Simulation summary

Q: What does r2SCAN meta-GGA give for vacancy-assisted silver migration in AlIr (space group Pm-3m) (on Ir's site, paired with a vacancy of Ir)?
A: The q_Bader(Ag) at the transition state is -0.91 e, the local magnetic moment on Ag in the transition state is 0 Bohr magnetons, the relaxation volume at the saddle point is 7.0 Å3, the closest Ag-Al contact in the saddle-point configuration is 2.59 angstrom and the closest Ag-Ir contact in the saddle-point configuration is 2.91 angstrom.

Task: estimate the r2SCAN meta-GGA result for silver incorporated on the iridium sublattice in iridium dioxide (space group P42/mnm).
Answer: Bader charge on Ag 1.22 e, μ(Ag) 0 Bohr magnetons, relaxation volume ΔV_rel 4.8 Å3 and d_min(Ag-O) 2.01 angstrom

Q: What does r2SCAN meta-GGA give for an interstitial silver atom in palladium silicide (space group P-62m)?
A: The Bader charge on Ag is -0.05 e, the μ(Ag) is 0 Bohr magnetons, the relaxation volume ΔV_rel is 20.1 Å3, the d_min(Ag-Si) is 2.55 angstrom and the d_min(Ag-Pd) is 2.61 angstrom.

Q: What does r2SCAN meta-GGA give for an interstitial Ag atom in organosilicate glass (SiCOH) with a single methyl group per Si (charge +1, mean over cells) (remark: the glass is a bond-switching model)?
A: The Bader charge of Ag at the start of migration is 0.71 e, the net spin moment at the start of migration is 0.0 Bohr magnetons, the nearest-neighbor distance of Ag in the initial state of migration is 2.26 angstrom and the host strain energy at the start of the migration path is 0.41 eV.

Task: estimate the r2SCAN meta-GGA result for vacancy-assisted silver migration in trimolybdenum silicide (space group Pm-3n) (on Mo's site, paired with a vacancy of Mo).
Answer: q_Bader(Ag) at the transition state -0.40 e, local magnetic moment on Ag in the transition state 0 Bohr magnetons, relaxation volume at the saddle point 0.5 Å3, closest Ag-Si contact in the saddle-point configuration 2.55 angstrom and closest Ag-Mo contact in the saddle-point configuration 2.61 angstrom

Task: estimate the r2SCAN meta-GGA result for silver interstitial in amorphous Ru50Zr50 (relaxed from the largest voids, mean over sites) (remark: a learned potential made the glass).
Answer: Bader charge of Ag at the saddle point of the lowest-barrier hop -0.90 e, Bader volume of Ag at the saddle point of the lowest-barrier hop 20.9 Å3, magnetic moment of Ag at the saddle point of the lowest-barrier hop 0 Bohr magnetons and dNN(Ag) at the saddle point of the lowest-barrier hop 2.63 angstrom